Computed values

Compound & Case & Theory & Remark & ΔE_a,app (covered − clean), with gas-phase reference states [eV] \\
\hline
reaction Ru(C2H5)Cp(CO)2* → RuCp(CO)2* + C2H5* on Ru(10-15) precovered with 1.8 (Cp) per nm² & A = 1.69 nm² & optB88-vdW//rev-vdW-DF2 & the same calculation in rev-vdW-DF2 missed its lab check on clean surfaces' barriers; the barrier may be far too high, as the path may not begin at the reactant's lowest pose; it binds differently on the clean surface & 0.22 \\
reaction Rh(CH2CHCHCH2)(Cp)* → Rh(CH2CHCCH2)(Cp)* + H* on Rh(111) precovered with 12.7 H per nm² & A = 1.57 nm² & rev-vdW-DF2 & this method missed its lab check on clean surfaces' barriers; the barrier may be too high, as the path starts above the reactants' lowest state; it binds differently on the clean surface & 1.87 \\